Simulation summary

- Al₄Ag₂MoNb in P4̄m2, no. 115, cell parameters taken from NbMoCu₂Al₄: DFT (PBEsol) density of states within about 0.2 eV of the Fermi level 0.633 states/eV per atom
- orthorhombic BaSi2 in Pnma: HSE06 hybrid DFT calculated band gap 1.35 eV; vs observed: band gap 1.3 eV (orthorhombic BaSi2 type, 300 K, indirect)
- Zn₃CdSe₃Te in P3m1, no. 156: WC lowest optical phonon at the zone centre (negative if imaginary) 14.18 cm⁻¹
- Al₂RuPt in Fm3̄m, no. 225: DFT (PBEsol) energy of formation -0.90 eV/atom
- Bi₃AuCu₂Sr₆ in Immm, no. 71: HISS calculated smallest direct gap 0.391 eV
- Cu2PdZn3 in P4/mmm: r2SCAN meta-GGA volume 13.0 Å³/atom
- Be₂BaN₂ in I4/mcm, no. 140: DFT (PBEsol) elastic constant C33 140.1 GPa, elastic constant C44 39.53 GPa, Poisson's ratio (Hill average) 0.252, longitudinal speed of sound in a polycrystal 6.379 km/s, transverse speed of sound in a polycrystal 3.673 km/s, elastic Debye temperature 514.3 K
- SbNO in Cc, no. 9, +1% biaxial strain in (001), no Poisson relaxation: DFT (PBEsol) lowest optical phonon at the zone centre (negative if imaginary) 126.6 cm⁻¹, mean electronic relative permittivity 4.341, long-wavelength refractive index (mean over directions) 2.083
- Rh₂SrP₂ in P3₂21, no. 154: r2SCAN meta-GGA energy of formation -1.11 eV/atom
- Ru2Ge in P-62m: DFT (PBEsol) energy of formation 0.04 eV/atom
- Pd₂YGe₂ in I4/mmm, no. 139, under uniaxial strain of -0.5% in the [100] direction: vdW-DF3-opt1 density of states within about 0.2 eV of the Fermi level 0.528 states/eV per atom
- MgGa4O7 in C2/c, at 6 GPa: HSE06 hybrid DFT calculated band gap 4.73 eV